PBEsol+DMFT gives a neutral Cr vacancy in InCr4NiSe8 in F-43m (28-atom cell) a highest long-lived on-site d-electron moment in the paramagnetic (PM) phase of 3.181 Bohr magnetons and a max. instantaneous d moment of 3.413 Bohr magnetons.
PBEsol+DMFT gives neutral antisite Fe on the Al sublattice (FeAl) (site 2 of 2) in LaFeAl2O6 in No. 146 (40-site supercell) (remark: not the ground state) a highest long-lived on-site d-electron moment in the paramagnetic (PM) phase of 4.751 Bohr magnetons and a max. instantaneous d moment of 4.774 Bohr magnetons.
PBEsol+DMFT predicts that the (010) surface of Mo2Co3Si4 in Imm2 (11.6 Å film) has a highest long-lived on-site d-electron moment in the paramagnetic (PM) phase of 0.164 Bohr magnetons, a max. instantaneous d moment of 1.823 Bohr magnetons and a quasiparticle mass enhancement of 1.194.
PBEsol+DMFT predicts that a RbNbS3(0 1 0) slab in No. 36 (6.1 Å thick layer) has a highest long-lived on-site d-electron moment in the paramagnetic (PM) phase of 0.000 Bohr magnetons and a max. instantaneous d moment of 1.639 Bohr magnetons.